DFT results

1. Nb4MnCrB4 (P4/m): DFT-r2SCAN compression modulus 274 GPa
2. BaMgPH (P4/nmm): SevenNet-0 (machine-learned potential) compression modulus 41 GPa